Within PET-OMat-S (machine-learned potential), AgCu2In4 in R-3m is found to have a lowest optical phonon at the zone centre (negative if imaginary) of 52.76 cm⁻¹.
Within r²SCAN, GdOH in R-3m ((0001) in-plane biaxial strain of -1.5%) is found to have a mean electron mass of 0.71 electron masses.
SrZnSi in P-6m2 (lattice fixed to that of LaZnSi) was studied in HISS, where its density of states within about 0.2 eV of the Fermi level equals 0.182 states/eV per atom and its mean Fermi velocity equals 4.159 10⁵ m/s.
Re3FeCo4 in I4/mmm was studied in LDA (VWN), where its net moment equals 0.0 μB per atom.
Mg6SeS2Te3 in P31m ((0001) in-plane biaxial strain of +0.5%) was studied in HSE, where its lattice constant a equals 7.521 Å, its lattice constant c equals 6.993 Å, its density equals 3.256 g/cm³, its mean distance to the nearest neighbour equals 2.561 Å, its shortest distance from Te to its first shell of neighbours equals 2.729 Å and its longest distance from Te to its first shell of neighbours equals 2.805 Å.
UFe2Si2 in I4/mmm was studied in PET-OMat-S (machine-learned potential), where its energy of formation equals -0.5 eV per atom.
Pt3Ni2CuAl6 in Cmmm was studied in PET-OMat-S (machine-learned potential), where its shear modulus (Hill average) equals 45.20 GPa, its Young's modulus (Hill average) equals 124.1 GPa, its Poisson's ratio (Hill average) equals 0.373, its longitudinal speed of sound in a polycrystal equals 4.872 km/s, its transverse speed of sound in a polycrystal equals 2.195 km/s and its elastic Debye temperature equals 308.1 K.
Within r²SCAN, ZrPtPb in F-43m is found to have an energy of formation of -0.9 eV per atom.